{"compound": "ThCr2Si2-type BaCu2S2", "system": "uniaxial strain ∥ [110]: -0.75%", "method": "r²SCAN", "remark": "doubtful: the differences between the cells may be largely numerical noise or rounding", "lowest optical phonon at the zone centre (negative if imaginary) [cm⁻¹]": 71.94}
{"compound": "MgPbSSe", "space_group": "R3m", "method": "PET-OMat-S (machine-learned potential)", "lowest optical phonon at the zone centre (negative if imaginary) [cm⁻¹]": 67.12}
{"compound": "ordered Ta0.125Nb0.875", "space_group": "I4/mmm", "method": "GFN1-xTB (tight binding)", "lowest optical phonon at the zone centre (negative if imaginary) [cm⁻¹]": 93.38}
{"compound": "Ru2FeAl", "space_group": "Fm-3m", "method": "r²SCAN", "remark": "not the ground state", "lowest optical phonon at the zone centre (negative if imaginary) [cm⁻¹]": 207.7}
{"compound": "Mo2RhNi", "space_group": "Pmmn", "method": "MACE-MPA-0 (machine-learned potential)", "lowest optical phonon at the zone centre (negative if imaginary) [cm⁻¹]": 81.27}
{"compound": "ScTiFe2C", "space_group": "P4/mmm", "method": "GGA-PBEsol", "lowest optical phonon at the zone centre (negative if imaginary) [cm⁻¹]": 114.7}
{"compound": "TiIrNi2Ge2", "space_group": "P4mm", "method": "HSE12s", "lowest optical phonon at the zone centre (negative if imaginary) [cm⁻¹]": 20.97}
{"compound": "TaMoAuAl5", "space_group": "Pmm2", "method": "PET-MAD-S 1.6 (machine-learned potential)", "lowest optical phonon at the zone centre (negative if imaginary) [cm⁻¹]": 82.53}
{"compound": "Rb2Sn2AsBi", "space_group": "P3m1", "method": "SevenNet-l3i5 (machine-learned potential)", "lowest optical phonon at the zone centre (negative if imaginary) [cm⁻¹]": 21.36}
{"compound": "C4Br4S3", "space_group": "P-1", "method": "r2SCAN+D3(BJ)", "lowest optical phonon at the zone centre (negative if imaginary) [cm⁻¹]": 21.50, "mean electronic relative permittivity": 4.208, "long-wavelength refractive index (mean over directions)": 2.051}
{"compound": "ZrGa6", "space_group": "Fm-3m", "method": "GGA-PBEsol", "lowest optical phonon at the zone centre (negative if imaginary) [cm⁻¹]": 27.80}
{"compound": "MgPd5Al2", "space_group": "I4/mmm", "method": "GGA-PBEsol", "lowest optical phonon at the zone centre (negative if imaginary) [cm⁻¹]": 107.8}
{"compound": "NbRu5Al4", "space_group": "P4/mmm", "method": "PET-OMAD-S (machine-learned potential)", "lowest optical phonon at the zone centre (negative if imaginary) [cm⁻¹]": 75.41}
{"compound": "Zn2InSn2", "space_group": "I4/mmm", "method": "GGA-PBEsol", "lowest optical phonon at the zone centre (negative if imaginary) [cm⁻¹]": 56.87}
{"compound": "C20H10N2", "space_group": "P-1", "method": "rVV10", "lowest optical phonon at the zone centre (negative if imaginary) [cm⁻¹]": 37.58}
{"compound": "CuCo3Au3In3", "space_group": "P3m1", "method": "PET-OMat-S (machine-learned potential)", "lowest optical phonon at the zone centre (negative if imaginary) [cm⁻¹]": 46.75}
{"compound": "Zr2Rh4CoNi", "space_group": "Cmmm", "method": "MACE-MPA-0 (machine-learned potential)", "lowest optical phonon at the zone centre (negative if imaginary) [cm⁻¹]": 72.47}
{"compound": "Y5N", "space_group": "R-3m", "method": "GGA-PBEsol", "lowest optical phonon at the zone centre (negative if imaginary) [cm⁻¹]": 33.63}
{"compound": "AgGaCl3Br", "space_group": "P1", "method": "GGA-PBEsol", "lowest optical phonon at the zone centre (negative if imaginary) [cm⁻¹]": 26.28, "mean electronic relative permittivity": 3.143, "long-wavelength refractive index (mean over directions)": 1.773}
{"compound": "CaPdGe", "space_group": "P21/c", "method": "MACE-MPA-0 (machine-learned potential)", "lowest optical phonon at the zone centre (negative if imaginary) [cm⁻¹]": 53.17}
{"compound": "MnIrCoSn", "space_group": "F-43m", "method": "GGA-PBEsol", "lowest optical phonon at the zone centre (negative if imaginary) [cm⁻¹]": 167.0}
{"compound": "PbGe2Se2Te", "space_group": "P3m1", "method": "MACE-MPA-0 (machine-learned potential)", "lowest optical phonon at the zone centre (negative if imaginary) [cm⁻¹]": 39.74}
{"compound": "Y3Si", "space_group": "R-3m", "method": "PET-OMat-S (machine-learned potential)", "lowest optical phonon at the zone centre (negative if imaginary) [cm⁻¹]": 48.36}
{"compound": "Ni2In", "space_group": "Cmcm", "method": "PET-OMat-S (machine-learned potential)", "lowest optical phonon at the zone centre (negative if imaginary) [cm⁻¹]": 92.98}